Formula & Space group & Case & Functional & Result \\
\hline
cubic Ni6TeO8 & Fm-3m, cubic & - & r2SCAN+U & ΔHf -1.00 eV/atom \\
orthorhombic K3TlNbO3F3 & Aem2, orthorhombic & - & r2SCAN+rVV10 & volumetric mass density 4.63 g cm⁻³; signed distance to the hull of all other phases (positive above) 14 meV per atom; cohesive energy per atom 4.80 eV/atom \\
MnFe6Co4Al & Pmma & (001) surface & r2SCAN & Ead of H using r²SCAN 0.01 eV; Ead of N using r²SCAN -1.21 eV; r²SCAN adsorption energy difference ΔE_H* − ΔE_N* 1.21 eV \\
monoclinic Ac2MgHfTe6 & P21/c, monoclinic & - & r2SCAN+rVV10 & modulus of elasticity in shear 22 GPa; elastic modulus (E) 58 GPa \\
Ni3S4 & Fd-3m & (100) surface, slab: large & r2SCAN & Ead of H using r²SCAN -0.22 eV \\
ZnTiV2N2 & P63/mmc & - & r2SCAN & site magnetic moment (max.) 0.96 Bohr magnetons; saturation magnetisation μ_0M_s 0.00 T; Fermi-level spin polarization magnitude 0.00 %; energy gain of the FM state over the most stable alternative spin configuration -41.8 meV per magnetic atom \\
tetragonal AgHg2InS4 & I-42m, tetragonal & - & r2SCAN+rVV10 & mean atomic volume 24.9 Å^3/atom \\
rhombohedral GaSn2TaO6 & R3, rhombohedral & - & DD-RSH-CAM with spin-orbit coupling & theoretical E_gap 3.78 eV \\
orthorhombic Hf9AlSi4 (001) surface & Fmmm, orthorhombic & - & r2SCAN & surface energy γ 1.86 J/m^2 \\
Na2CuP & Cmcm & - & r2SCAN & volumetric mass density 3.02 g cm⁻³; signed distance to the hull of all other phases (positive above) -38 meV per atom; cohesive energy per atom 2.84 eV/atom \\
Sr3PbN & Pm-3m & (211) surface & r2SCAN & surface energy γ 0.69 J/m^2 \\
hexagonal Hf2Zr7InC8Sb & P-6m2, hexagonal & - & r2SCAN & ΔHf -0.94 eV/atom \\
orthorhombic ordered In0.5GaAl0.5O3 & Pna21, orthorhombic & - & r2SCAN+rVV10, averaged at 300 K & average hole effective mass 7.66 m_e \\
monoclinic Ca7SnGe12O32 & Cm, monoclinic & - & HSE06 & theoretical E_gap 3.61 eV \\
orthorhombic HoSnGe (021) surface & Cmcm, orthorhombic & - & r2SCAN & surface energy γ 0.93 J/m^2 \\
monoclinic Ag2GaO3 (40-1) surface & C2/m, monoclinic & - & r2SCAN & surface energy γ 0.77 J/m^2 \\